cubic BN (F-43m) with Zn on 3.12% of the B sites (2.7×10²¹ cm⁻³), periodic array of neutral dopants, at the undoped r2SCAN lattice, no spin-orbit coupling / HSE06 on r2SCAN geometries (remark: not checked against measurements; unreliable, as the coarse k-mesh may polarize the carriers falsely; its carriers are neither clearly free nor bound) / spin splitting of the conduction band edge (minority minus majority): 0.010 eV